According to DD-PBE0, oxygen interstitial in melt-quenched amorphous InGaZnO4 (3 K/ps) (peroxide-type site, coordination in charge state 0: O_a (Ga 1.98 Å, In 2.13 Å), O_b (Zn 2.01 Å, In 2.23 Å)) (remark: a learned potential made the glass; not checked against measurements, and a related check on crystals missed; a single hole may be bound too weakly; one site in one model) has an effective correlation energy U of -0.25 eV.